Computed values

Crystal, Symmetry, Method, Remark, Mixing enthalpy with respect to P-43m BeHg3Te4 and P-43m BeHg3S4 [meV per atom]
BeHg3Te2S2, "Cmm2, #35", optB88-vdW, doubtful: the cell and its end members may not have kept one structure, 21.07